{"compound": "corundum (Al2O3)", "system": "pair made of substitutional zinc on the aluminum site and substitutional fluorine on the oxygen site, charge -2, atom: Zn with 3 O at 1.98 to 2.53 Å and 1 F at 2.17 Å, part of the defect", "method": "r2SCAN ΔSCF", "remark": "such values missed their lab check, which had only other elements", "Zn 2p BE shift referenced to the zinc-on-aluminum defect with charge -1 [eV]": -0.44, "initial-state contribution to the Zn 2p core-level shift relative to substitutional Zn on the Al site in charge state -1 [eV]": 0.40, "Zn 2p XPS shift due to final-state effects (referenced to zinc substituting for aluminum in the -1 charge state) [eV]": -0.84}